Computed values

We ran a mean-field microkinetic model on rev-vdW-DF2 (worse than guessing on published processes) on two-step thermal ALD of Ru on Ru(101̄5), with a Ru(C2H5)Cp(CO)2 dose followed by a H₂ dose (doses: 10 Pa for 2 s then 100 Pa for 10 s, with 5 s purges) (remark: this model missed its lab check; every site acts as a step edge in the model; the precursor already loosens a ligand as it lands; the model has no sink for the precursor's carbon, so any that stays limits growth; no growth of Ru, with solid C favoured; that may be false, as this functional puts deposition too far uphill) and found that its net growth per cycle (GPC) of Ru at 300 °C is 0.028 atoms/nm² and its net growth per cycle (GPC) of Ru at 400 °C is 0.031 atoms/nm².

We ran a mean-field microkinetic model on RPBE//rev-vdW-DF2 (worse than guessing on published processes) on thermal ALD of RuSi on Ru/Si-terminated CsCl-type RuSi(110) from Ru(C6H6)(chd), then SiH4 (doses: 10 Pa for 2 s then 100 Pa for 10 s, with 5 s purges, chd: 1,3-cyclohexadiene) (remark: this model missed its lab check; growth from the precursor alone may be false; the model has no sink for the precursor's carbon, so any that stays limits growth; no growth of RuSi; that may be false, as this functional puts deposition too far uphill) and found that its net growth per cycle (GPC) of Ru at 100 °C is 0.00 atoms/nm², its net growth per cycle (GPC) of Si at 100 °C is 0.00 atoms/nm², its net growth per cycle (GPC) of Ru at 200 °C is 0.00 atoms/nm², its net growth per cycle (GPC) of Si at 200 °C is 0.00 atoms/nm², its net growth per cycle (GPC) of Ru at 300 °C is 0.00 atoms/nm² and its net growth per cycle (GPC) of Si at 300 °C is 0.00 atoms/nm².